We ran DFT-LDA on GaAl4P4As (space group R3m) (+1.2% shear strain between [0001] and [11-20]) (remark: doubtful) and found that its mean electron effective mass is 0.33 electron masses.